First-principles data

## hexagonal chromium diarsenide (CrAs2) (P6_3/mmc)
RPA@r²SCAN results
E_form: -0.06 eV atom⁻¹